Simulation summary

| compound | symmetry | method | remark | energy of mixing ΔE$_{mix}$ (reference states: BaGa$_3$In and BaSi$_3$In, both in space group I4mm) [meV per atom] |
|---|---|---|---|---|
| Ba2GaSi5In2 | Amm2 | WC | doubtful: it includes the strain energy of another functional's geometry | 11.00 |